Computed values

Formula	Space group	Functional	Conduction-band effective mass [mₑ]
BiOAt	#129	r2SCAN+rVV10	0.22